Simulation summary

When gaseous Sn(allyl)Me3 (name: (allyl)trimethyltin) is calculated with CCSD(T)//ωB97X-D3(BJ) (remark: not checked against measurements), the vertical IE is 8.56 eV and the adiabatic ionization potential is 7.73 eV.
When gaseous Ti(CH2tBu)Cl3 (name: trichloro(neopentyl)titanium) is calculated with ωB97M-V//ωB97X-D3(BJ) (remark: not checked against measurements), the vertical IE is 9.90 eV, the vertical EA is 1.93 eV, the adiabatic electron affinity EA_ad is 2.49 eV and the VDE of the anion is 2.89 eV.
When gaseous Ta(NEt)Br3 (name: tribromo(ethylimido)tantalum) is calculated with CCSD(T)//ωB97X-D3(BJ) (remark: not checked against measurements), the vertical IE is 9.76 eV, the adiabatic ionization potential is 9.28 eV, the vertical EA is 0.92 eV, the adiabatic electron affinity EA_ad is 1.34 eV and the VDE of the anion is 1.72 eV.
We ran CCSD(T)//ωB97X-D3(BJ) on gaseous GeH3(OSiMe3) (name: (trimethylsiloxy)germane) (remark: not checked against measurements) and found that its vertical IE is 10.10 eV and its adiabatic ionization potential is 9.16 eV.
We ran B2GP-PLYP-D3(BJ)//ωB97X-D3(BJ) on gaseous BCl2(NiPr2) (name: dichloro(diisopropylamino)borane) and found that its vertical IE is 9.19 eV.
We ran CCSD(T)//ωB97X-D3(BJ) on gaseous ScEt2(OH) (name: diethyl(hydroxo)scandium) (remark: not checked against measurements) and found that its vertical IE is 8.04 eV, its adiabatic ionization potential is 7.35 eV, its adiabatic EA with rearrangement of the anion is 0.40 eV and its anion VDE (rearranged anion structure) is 0.82 eV.
When gaseous MoCl5(py) (name: pentachloro(pyridine)molybdenum) is calculated with B2GP-PLYP-D3(BJ)//ωB97X-D3(BJ) (remark: not checked against measurements), the vertical IE is 8.07 eV, the adiabatic ionization potential is 8.04 eV, the vertical EA is 3.28 eV, the adiabatic electron affinity EA_ad is 3.59 eV and the VDE of the anion is 3.69 eV.
We ran ωB97M-V//ωB97X-D3(BJ) on gaseous S(OiPr)2 (name: diisopropoxosulfur) (remark: not checked against measurements) and found that its vertical IE is 8.35 eV, its adiabatic ionization potential is 7.64 eV, its adiabatic electron affinity EA_ad is 0.07 eV and its VDE of the anion is 2.55 eV.
When gaseous Hf(OMe)4(OMe2) (name: (dimethyl ether)tetramethoxohafnium) is calculated with r2SCAN-D4//ωB97X-D3(BJ) (remark: not checked against measurements), the vertical IE is 8.18 eV and the IP_ad (cation rearranges during geometry optimization) is 7.88 eV.
We ran ωB97M-V//ωB97X-D3(BJ) on gaseous LaCl2(NiPr2) (name: dichloro(diisopropylamido)lanthanum) (remark: not checked against measurements) and found that its vertical IE is 7.88 eV, its adiabatic ionization potential is 7.28 eV, its vertical EA is 0.36 eV, its adiabatic electron affinity EA_ad is 0.79 eV and its VDE of the anion is 0.99 eV.
When gaseous Mg(NHMe)(NEtMe) (name: (ethylmethylamido)(methylamido)magnesium) is calculated with ωB97M-V//ωB97X-D3(BJ) (remark: not checked against measurements), the vertical IE is 7.38 eV, the adiabatic ionization potential is 7.10 eV, the adiabatic electron affinity EA_ad is 0.16 eV and the VDE of the anion is 0.77 eV.
When gaseous MoCl5(thf) (name: pentachloro(tetrahydrofuran)molybdenum) is calculated with r2SCAN-D4//ωB97X-D3(BJ) (remark: not checked against measurements), the vertical IE is 8.13 eV, the adiabatic ionization potential is 8.10 eV, the vertical EA is 3.13 eV, the adiabatic electron affinity EA_ad is 3.49 eV and the VDE of the anion is 3.54 eV.
When gaseous AlCl2(StBu) (name: (tert-butanethiolato)dichloroaluminium) is calculated with CCSD(T)//ωB97X-D3(BJ) (remark: not checked against measurements), the vertical IE is 9.54 eV, the adiabatic ionization potential is 9.02 eV, the adiabatic electron affinity EA_ad is 1.05 eV and the VDE of the anion is 2.21 eV.
We ran r2SCAN-D4//ωB97X-D3(BJ) on gaseous VCl3(OSiMe3) (name: trichloro(trimethylsiloxo)vanadium) (remark: not checked against measurements) and found that its vertical IE is 8.07 eV, its adiabatic ionization potential is 7.75 eV, its vertical EA is 2.25 eV, its adiabatic electron affinity EA_ad is 2.96 eV and its VDE of the anion is 3.42 eV.
We ran PBE0-D3(BJ)//ωB97X-D3(BJ) on gaseous BH(iPr)2 (name: diisopropylborane) and found that its vertical IE is 9.59 eV and its adiabatic ionization potential is 8.75 eV.
We ran CCSD(T)//ωB97X-D3(BJ) on gaseous Pd(allyl)2 (name: bis(allyl)palladium) (remark: not checked against measurements) and found that its vertical IE is 7.74 eV and its adiabatic ionization potential is 7.43 eV.